ordered Ag₂Sn₀.₅Si₀.₅S₃ in Cm
functional: HSE
cell parameter a: 7.151 Å
b-axis lattice constant: 11.95 Å
length of lattice vector c: 7.166 Å
theoretical density: 4.628 g/cc
average nearest-neighbour interatomic distance: 2.328 Å
conventional unit-cell parameter β: 115.5 degrees

KInBr₃ in R3̄
functional: GGA-PBEsol
elastic stiffness constant C13: 13.17 GPa
elastic stiffness constant C33: 18.28 GPa
elastic stiffness constant C44: 6.44 GPa
Voigt-Reuss-Hill Poisson ratio ν_VRH: 0.363
polycrystalline longitudinal elastic wave velocity v_l: 2.517 km s⁻¹
isotropic aggregate V_S: 1.167 km s⁻¹